HSE06 on r²SCAN geometries run on amorphous InGaZnO₄ (a-InGaZnO₄), O atom (bonded to 1 In and 3 Ga; 2.93 Å from the defect) at an O vacancy holding one H (charge -1; as H on metal; the missing O was bonded to 2 In, 1 Ga and 1 Zn; nearest metals Zn at 1.6 Å, Ga at 2.2 Å, In at 2.4 Å, Ga at 3.1 Å and In at 3.3 Å) (remark: such values missed their lab check; a learned potential made the glass; metals trap two of the electrons, and in HSE06 such forms are almost never as stable as charge +1; the sign means little, as η is near 1) finished: ¹⁷O quadrupolar coupling constant C_Q = 3.09 MHz